Calculated properties

* orthorhombic RhSi (rhodium monosilicide) (space group Pnma, no. 62), Co solute, rich limits set by the pure elements or spontaneous vacancies, ignoring other compounds: optB86b-vdW on r²SCAN geometries (remark: not checked against measurements) equilibrium Ea for interstitial diffusion from the ground-state site, Rh-rich 2.58 eV, equilibrium Ea for interstitial diffusion from the ground-state site, Si-rich 4.15 eV
* HfZrO4 (space group Pc), C on O's site next to F on O's site, polar orthorhombic phase, Hf and Zr in alternate (001) planes, charge 0, spin 1/2, on the O site with 1 Hf and 2 Zr at a mean 2.11 Å and the O site with 2 Hf and 2 Zr at a mean 2.19 Å, about C1 symmetry, nucleus: Hf with 6 O at 2.07 to 2.31 Å and 1 C at 2.26 Å, 2.26 Å from the atom with the most spin: r²SCAN on HSE06 geometries (remark: this charge is never the stable one) N↑ − N↓ in the atom's Voronoi cell 0.046 electrons
* amorphous indium zinc oxide with an atomic In:Zn ratio of 1:3, Zn atom (bonded to 4 O; 2.80 Å from the defect) at an O vacancy holding one H (charge -1; as H on metal; the missing O was bonded to 1 In and 3 Zn; nearest metals Zn at 1.3 Å, In at 2.0 Å, Zn at 2.1 Å, Zn at 2.3 Å and Zn at 3.1 Å): r2SCAN (remark: such values missed their lab check; a learned potential made the glass; it may ionize in a larger cell; metals trap two of the electrons, and in HSE06 such forms are almost never as stable as charge +1) ⁶⁷Zn quadrupolar coupling constant C_Q 30.6 MHz, asymmetry ηQ of the quadrupole coupling tensor 0.24
* GeSe glass, reaction Ge-Ge + CH3OH → Ge-OCH3 + H-Ge of one molecule with one Ge-Ge bond, at one 2.55 Å bond picked for a low transition state, with the attacked Ge bonded to 1 Se and 3 Ge, and the leaving Ge to 3 Se and 1 Ge at angles of 110°, 110° and 127° to the bond: PBE0-D3(BJ) on r²SCAN+rVV10 geometries (remark: not checked against measurements; a learned potential made the glass; other bonds change too) relative energy ΔE of the reactant complex (free gas + empty glass = 0) 0.59 eV
* gaseous IrO(acac)(cod), acac: acetylacetonate, cod: 1,5-cyclooctadiene: ωB97X-D3(BJ) dipole moment 4.34 D
* amorphous phase of InGaZnO4 (270 K/ps quench), O atom (neighbours Zn at 1.91 Å (which has 4 O), In at 2.11 Å (5 O), In at 2.15 Å (3 O); 3.48 Å from the defect) at an O vacancy with one H 4.0 Å away (charge -1; as H on metal; the missing O was bonded to 2 In and 1 Ga; the metals nearest to the vacant site are Zn at 1.7 Å, In at 2.0 Å, In at 2.5 Å, Zn at 3.0 Å and Ga at 3.5 Å): r²SCAN ΔSCF (remark: not checked against measurements; a learned potential made the glass; it may ionize in a larger cell; metals trap two of the electrons, and in HSE06 such forms are almost never as stable as charge +1; without the cell's charged background, about 0.2 eV higher per unit of positive charge) O 1s core-level binding energy shift relative to the O average in the defect-free film -1.43 eV
* amorphous indium gallium oxide with an atomic In:Ga ratio of 1:2, Ga atom (bonded to 5 O; 3.28 Å from the defect) at an O vacancy holding one H (charge -1; as H on metal; the missing O was bonded to 3 Ga; nearest metals Ga at 1.9 Å, Ga at 2.1 Å, Ga at 2.4 Å, Ga at 2.7 Å and Ga at 3.4 Å): r2SCAN (remark: such values missed their lab check; a learned potential made the glass; it may ionize in a larger cell; metals trap two of the electrons, and in HSE06 such forms are almost never as stable as charge +1) ⁷¹Ga QCC (C_Q) 21.3 MHz, asymmetry ηQ of the quadrupole coupling tensor 0.61
* wurtzite aluminium nitride, complex of Zn replacing Al and Zn replacing Al (Zn_Al–Zn_Al), charge 0, spin 1, about Cs symmetry, nucleus: Zn with 4 N at 1.94 to 2.30 Å, part of the defect, 1.98 Å from the atom with the most spin: HSE06 (remark: sensitive to the k-mesh; the isotropic part lacks core polarization) isotropic part of the zinc-67 hyperfine coupling -29.0 MHz, axial component (A∥ − A_iso)/2 of the ⁶⁷Zn hyperfine tensor 3.87 MHz
* α-aluminum(III) oxide, Mo replacing Al (Mo_Al), net spin 1 μB at charge +2 and 2 μB at charge +1: HSE06 (remark: such barriers missed their lab check, and real ones can be far lower) ΔEb for h⁺ capture (Marcus), initial charge state +1 0.24 eV
* the reaction SiH2Cl2* → SiH2Cl* + Cl* on Ru/Si-terminated CsCl-type RuSi(110) precovered with 7.2 Cl per nm², 0.97 nm² cell: harmonic transition-state theory on optB88-vdW//rev-vdW-DF2 (remark: the same calculation in rev-vdW-DF2 missed its lab check on clean surfaces' barriers; the saddle has no imaginary mode on a rigid slab; the surface itself rearranges; the layer rearranges into a higher form than its reference, and a lower one may exist; the saddle is mainly another motion than the bond's breaking) log10 of the backward rate constant in site⁻¹ s⁻¹ at 300 °C and unit coverages 7.3, log10 γ (reaction probability per gas-phase collision with the surface, no blocking by the layer, 300 °C) -6.7
* reaction Ru(acac)3* → Ru(CH3C(O)CC(CH3)O)(acac)2* + H* on Al-terminated RuAl(100) precovered with 22.3 Ru per nm², 1.61 nm² cell, acac: acetylacetonate: harmonic transition-state theory on optB88-vdW//rev-vdW-DF2 (remark: the same calculation in rev-vdW-DF2 missed its lab check on clean surfaces' barriers; the search may have missed a lower arrangement of the layer; may be too fast, as any rise to the separated fragments isn't counted) log10 of the forward rate constant in s⁻¹ at 200 °C 3.1, log10 of the forward rate constant in s⁻¹ at 300 °C 4.9, log10 of the forward rate constant in s⁻¹ at 400 °C 6.2, log10 of the fraction of gas-phase collisions with the surface that lead to reaction at 300 °C 0.0
* gas-phase dissociative ionization e⁻ + BH(tBu)2 → B(tBu)2⁺ + H + 2 e⁻: PBE0-D3(BJ)//ωB97X-D3(BJ) (remark: not checked against measurements) thermochemical threshold at 0 K 9.70 eV
* hydroxylated α-cristobalite SiO2(101) (single silanols, 4.9 OH/nm²), band of the rock of CH3 bonded to C (mixed with the wag of CH2 bonded to C and Zn; C-C stretch of CH3 bonded to C; the lower in wavenumber of 2 such; one mode per cell) at the reacting site after the step O-SiMe3* + ZnEt2 → O-ZnEt* + SiMe3Et (earlier: SiMe3(NMe2) binds at O-H and loses NMe2 as HNMe2), 1.6 nm² cell: r²SCAN+rVV10 (remark: such values missed their lab check in r2SCAN+rVV10; the product may have lower forms) ω_harm 970 cm-1, ω_harm (D in place of H) 717 cm-1
* zinc-blende SiGe (space group F-43m), Hg on Si's site, an ordered alloy, charge 0, spin 1, about C3v symmetry: r²SCAN on HSE06 geometries (remark: the ground state is unsure) integrated spin density summed over all Ge sites 1.20 electrons, integrated spin density summed over all Hg sites 0.20 electrons, integrated spin density summed over all Si sites 0.59 electrons
* monoclinic zirconium(IV) oxide (space group P2_1/c, no. 14), complex of F replacing O and La replacing Zr (F_O–La_Zr), charge 0, on the O site with 3 Zr at 2.05 to 2.16 Å: r2SCAN (remark: such values missed their lab check, which had only other elements) initial-state Zr 3d core-level shift ΔEB with respect to the perfect crystal for the atom at 2.7 Å from the defect centre 0.08 eV, initial-state Zr 3d core-level shift ΔEB with respect to the perfect crystal for the atom at 2.8 Å from the defect centre 0.27 eV, initial-state Zr 3d core-level shift ΔEB with respect to the perfect crystal for the atom at 3.7 Å from the defect centre -0.17 eV
* monoclinic hafnium(IV) oxide, complex of Al replacing Hf and Sc replacing Hf (Al_Hf–Sc_Hf), charge -1, spin 1/2, about C1 symmetry: r²SCAN on HSE06 geometries (remark: this charge is never the stable one) integrated spin density summed over all Al sites -0.01 electrons, integrated spin density summed over all Hf sites -0.02 electrons, integrated spin density summed over all O sites 1.02 electrons, integrated spin density summed over all Sc sites 0.01 electrons
* cubic WN (tungsten mononitride) (space group Pm-3m, no. 221), He interstitial migration, under 1 bar of He, as if the solution stayed dilute and no compound formed: PBEsol + harmonic transition-state theory on rescaled r²SCAN geometries and vibrations (remark: not checked against measurements; one saddle of the network is mostly a move of host atoms, with an assumed prefactor; a lower path may have been missed) log10 permeability in atoms/(m·s) at 100 °C -73.8, log10 permeability in atoms/(m·s) at 400 °C -33.8, log10 permeability in atoms/(m·s) at 800 °C -15.2
* protonolysis reaction HfCl4 + (CH3)3CNH2 → Hf((CH3)3CNH)Cl3 + HCl in the gas phase: r²SCAN-D4//ωB97X-D3(BJ) (remark: the same calculation in ωB97M-V missed its lab check on activation energies; the saddle lies below the separated products) enthalpy barrier at 298 K with respect to the free reactants on the singlet potential energy surface 51.6 kJ mol⁻¹
* β-Si3N4(0001) with 6.0 × 10¹⁴ NH2/cm² and 6.0 × 10¹⁴ NH/cm², etch step (*N)2(*NH)Si(OCH3) + H2O(g) → (*N)2(*NH)Si(OH) + CH3OH(g) (H2O replacing OCH3), 1.50 nm² cell: RPBE//r²SCAN+rVV10 (remark: r2SCAN+rVV10 missed its lab check on barriers; a lower path may exist) barrier height ΔE‡ above the adsorbed pre-reaction complex 2.55 eV, ΔETS vs. isolated reactants 2.43 eV, backward activation energy Ea,b (adsorbed products as reference) 3.04 eV
* abstraction reaction SiH(CH3)3 + NH2 → Si(CH3)3 + NH3 in the gas phase: transition-state theory with Eckart tunneling on ωB97M-V//ωB97X-D3(BJ) log₁₀[k∞(100 °C)/(cm³ molec⁻¹ s⁻¹)] -14.5, log₁₀[k∞(200 °C)/(cm³ molec⁻¹ s⁻¹)] -14.0, log₁₀[k∞(300 °C)/(cm³ molec⁻¹ s⁻¹)] -13.6, log₁₀[k∞(400 °C)/(cm³ molec⁻¹ s⁻¹)] -13.3
* polar orthorhombic (Pca21) Hf0.5Zr0.5O2 with Mg on 6.25% of the cation sites and Ta on 12.5% of the cation sites, stress-free, one quasi-random Hf13Zr13Ta4Mg2O64 cell: r²SCAN+rVV10 average volume per cation 33.06 Å^3, mean anion polar displacement (fluorite reference) 0.275 angstrom
* zinc-blende ZnSe (space group F-43m), In on Zn's site next to Li on Zn's site, charge 0, Cs symmetry, local vibrational mode: the 3rd highest of 3, mainly a stretch of Se-Li: PBEsol at r²SCAN's lattice harmonic vibrational frequency (64-site supercell, single k-point) 348 cm-1
* surface reaction SiHCl3* → SiCl3* + H* over IrSi(011), Si-terminated, axes b < a < c, with a preadsorbed F density of 5.1 per nm², 1.57 nm² cell: harmonic transition-state theory on rev-vdW-DF2 (remark: this method missed its lab check on clean surfaces' barriers; may be too fast, as any rise to the separated fragments isn't counted) log10 of the forward rate constant in s⁻¹ at 200 °C 8.4, log10 of the forward rate constant in s⁻¹ at 300 °C 9.1, log10 of the forward rate constant in s⁻¹ at 400 °C 9.5
* a-In–Ga–Zn–O with cation ratio In:Ga:Zn = 1:1:2, Ga atom (bonded to 5 O; to 4 O without the defect; 2.54 Å from the defect) at interstitial H (charge -1; as a hydroxyl; nearest metals Zn at 2.5 Å, Ga at 2.5 Å, Zn at 2.6 Å, Ga at 2.7 Å and Zn at 2.8 Å): HSE06 on r²SCAN geometries (remark: such values missed their lab check; a learned potential made the glass; metals trap two of the electrons, and in HSE06 such forms are almost never as stable as charge +1; includes a lasting rearrangement of the glass) ⁷¹Ga QCC (C_Q) 9.4 MHz